Computed values

amorphous InGaZnO4 (cooled at 3 K/ps), O atom (bonded to 1 In and 3 Zn at 1.90 to 2.17 Å), defect-free, quenched sample 4 | HSE06 on r2SCAN geometries (remark: such values missed their lab check; a learned potential made the glass) | ¹⁷O quadrupolar coupling constant C_Q: -1.07 MHz
a-In–Ga–Zn–O with cation ratio In:Ga:Zn = 10:1:1, O atom (of a hydroxyl; neighbours In at 2.08 Å (which has 5 O), In at 2.20 Å (6 O), In at 2.58 Å (7 O); H at 0.990 Å; 0.99 Å from the defect) at interstitial H (charge -1; as a hydroxyl; nearest metals In at 2.6 Å, In at 2.7 Å, In at 2.7 Å, In at 2.8 Å and In at 2.9 Å) | LAK on r2SCAN geometries (remark: such values missed their lab check; a learned potential made the glass; it may ionize in a larger cell; metals trap two of the electrons, and in HSE06 such forms are almost never as stable as charge +1) | ¹⁷O quadrupolar coupling constant C_Q: -5.07 MHz | η (EFG): 0.61